{"compound": "Co2Fe8Si", "space_group": "C2/m, #12", "method": "DFT (r2SCAN)", "density [g/cm³]": 7.80, "energy above competing phases [meV/atom]": 53, "cohesive energy [eV/atom]": 4.80, "states at Fermi level [per eV per atom]": 0.46}
{"compound": "SrGeTe2", "space_group": "R-3m, #166", "method": "hybrid DFT (HSE06)", "theoretical band gap [eV]": 2.03}